With BLYP, we obtain for Sr4IrRu [#123] (remark: doubtful: the cell and its end members may not have kept one structure) a mixing energy relative to Sr2Ir and Sr2Ru in the Fm-3m structure of -5.824 meV/atom.
With LAK, we obtain for Sr8IrRu3 [#221] (remark: doubtful: it includes the strain energy of another functional's geometry) a mixing energy relative to Sr2Ir and Sr2Ru in the Fm-3m structure of -11.39 meV/atom.
With hybrid DFT (HSE06), we obtain for Sr8RuIr3 [Pm-3m] (remark: doubtful: the cell and its end members may not have kept one structure) a mixing energy relative to Sr2Ir and Sr2Ru in the Fm-3m structure of -0.890 meV/atom.